First-principles data

Crystal; Symmetry; System; Functional; Remark; Result
gaseous InF3(PMe3); -; name: trifluoro(trimethylphosphine)indium; G0W0@ωB97X-D3(BJ)//ωB97X-D3(BJ); not checked against measurements; "IE of occupied level 2, numbered from the top with degenerate levels merged 12.6 eV; IE of occupied level 3, numbered from the top with degenerate levels merged 12.8 eV; IE of occupied level 4, numbered from the top with degenerate levels merged 13.3 eV; IE of occupied level 5, numbered from the top with degenerate levels merged 13.5 eV; IE of occupied level 6, numbered from the top with degenerate levels merged 13.6 eV; IE of occupied level 7, numbered from the top with degenerate levels merged 15.1 eV"
monoclinic InGaZnO₄; P2/m; Mg_Zn–W_In pair, Ga and Zn ordered in rows, charge +1, spin 1, on the In site with 6 O at a mean 2.19 Å, about C1 symmetry, nucleus: W with 6 O at 2.02 to 2.12 Å, part of the defect and with the most spin; DD-PBE0 on HSE06 geometries; "transition-metal guests' couplings missed their lab check; sensitive to the k-mesh; rough, as it's sensitive to the k-mesh; the orbital term is left out, and may be large; the isotropic part lacks core polarization"; axial hyperfine parameter b for ¹⁸³W (with A∥ = a + 2b) 16.8 MHz